Simulation summary

r2SCAN+rVV10 run on GdKSe4 (No. 125) finished: conduction-band density-of-states effective mass = 2.5 mₑ, effective density of states in the conduction band at room temperature = 9.9e+19 cm^-3, spacing of the two lowest conduction bands in the spin channel of the CBM = 0.21 eV, effective hole mass = 0.51 mₑ, hole DOS mass mdh = 1.1 mₑ, valence-band effective DOS at room temperature = 2.9e+19 cm^-3
r2SCAN+rVV10 run on P2TeS6 (No. 146) finished: conduction-band density-of-states effective mass = 6.9 mₑ, effective density of states in the conduction band at room temperature = 4.5e+20 cm^-3, E_CB2 − E_CB1 = 0.37 eV, effective hole mass = 1.6 mₑ, hole DOS mass mdh = 3.1 mₑ, valence-band effective DOS at room temperature = 1.4e+20 cm^-3
r2SCAN+U run on Cu2MnO4 (I41/amd) finished: conduction-band density-of-states effective mass = 4.2 mₑ, effective density of states in the conduction band at room temperature = 2.1e+20 cm^-3, spacing of the two lowest conduction bands in the spin channel of the CBM = 0.00 eV, effective hole mass = 6.9 mₑ, hole DOS mass mdh = 12 mₑ, valence-band effective DOS at room temperature = 1e+21 cm^-3
r2SCAN+rVV10 run on RbVSe2 (Fddd) finished: conduction-band density-of-states effective mass = 8.0 mₑ, effective density of states in the conduction band at room temperature = 5.7e+20 cm^-3, spacing of the two lowest conduction bands in the spin channel of the CBM = 0.00 eV, effective hole mass = 3.9 mₑ, hole DOS mass mdh = 5.9 mₑ, valence-band effective DOS at room temperature = 3.6e+20 cm^-3
r2SCAN run on Cs2Al2O7H6 (No. 41) finished: conduction-band density-of-states effective mass = 0.44 mₑ, effective density of states in the conduction band at room temperature = 7.4e+18 cm^-3, E_CB2 − E_CB1 = 1.36 eV, effective hole mass = 22 mₑ, hole DOS mass mdh = 18 mₑ, valence-band effective DOS at room temperature = 1.8e+21 cm^-3
r2SCAN+rVV10 run on C6H8GdNO9S (No. 2) finished: conduction-band density-of-states effective mass = 11 mₑ, effective density of states in the conduction band at room temperature = 8.9e+20 cm^-3, spacing of the two lowest conduction bands in the spin channel of the CBM = 0.26 eV, energy separation to the opposite-spin conduction band minimum = 0.01 eV, hole DOS mass mdh = 24 mₑ, valence-band effective DOS at room temperature = 2.9e+21 cm^-3
r2SCAN+rVV10 run on C34H32N2O4 (No. 2) finished: conduction-band density-of-states effective mass = 8.5 mₑ, effective density of states in the conduction band at room temperature = 6.2e+20 cm^-3, E_CB2 − E_CB1 = 0.15 eV, effective hole mass = 12 mₑ, hole DOS mass mdh = 6.8 mₑ, valence-band effective DOS at room temperature = 4.4e+20 cm^-3
r2SCAN+U+rVV10 run on ScCoKBr6 (No. 5) finished: conduction-band density-of-states effective mass = 16 mₑ, effective density of states in the conduction band at room temperature = 1.7e+21 cm^-3, spacing of the two lowest conduction bands in the spin channel of the CBM = 0.37 eV, effective hole mass = 7.6 mₑ, hole DOS mass mdh = 8.4 mₑ, valence-band effective DOS at room temperature = 6.1e+20 cm^-3
r2SCAN+rVV10 run on C4H10BClN2O (No. 2) finished: conduction-band density-of-states effective mass = 2.0 mₑ, effective density of states in the conduction band at room temperature = 7.3e+19 cm^-3, E_CB2 − E_CB1 = 0.14 eV, effective hole mass = 32 mₑ, hole DOS mass mdh = 16 mₑ, valence-band effective DOS at room temperature = 1.7e+21 cm^-3
r2SCAN+U run on UInMgCl6 (No. 163) finished: conduction-band density-of-states effective mass = 4.2 mₑ, effective density of states in the conduction band at room temperature = 2.2e+20 cm^-3, spacing of the two lowest conduction bands in the spin channel of the CBM = 0.00 eV, energy separation to the opposite-spin conduction band minimum = 0.25 eV, hole DOS mass mdh = 32 mₑ, valence-band effective DOS at room temperature = 4.5e+21 cm^-3
r2SCAN+rVV10 run on (C8H14N2)Cl2 (No. 2) finished: conduction-band density-of-states effective mass = 4.2 mₑ, effective density of states in the conduction band at room temperature = 2.2e+20 cm^-3, E_CB2 − E_CB1 = 0.37 eV, effective hole mass = 2.5 mₑ, hole DOS mass mdh = 2.6 mₑ, valence-band effective DOS at room temperature = 1.1e+20 cm^-3
r2SCAN run on MgCu2Se2 (No. 58) finished: conduction-band density-of-states effective mass = 0.079 mₑ, effective density of states in the conduction band at room temperature = 5.6e+17 cm^-3, E_CB2 − E_CB1 = 1.35 eV, effective hole mass = 1.2 mₑ, hole DOS mass mdh = 1.5 mₑ, valence-band effective DOS at room temperature = 4.4e+19 cm^-3